Simulation summary

According to ωB97M-V/SMD//B3LYP-D4 with no outer waters, the aqueous conversion of [Zn(C2H5O7P2)(H2O)4]⁻ (octahedral, singlet, ligand bound by 2 phosphoryl O, protonated at alcohol O and phosphoryl O) to [Zn(C2H5O7P2)(H2O)2]⁻ (tetrahedral, singlet, ligand bound by 2 phosphoryl O, protonated at alcohol O and phosphoryl O) (balanced by liquid water; ligand, in any protonation state: 1-hydroxyethane-1,1-diphosphonate) (remark: not checked against measurements) has a standard Gibbs energy change at 25 °C of 8.1 kJ/mol.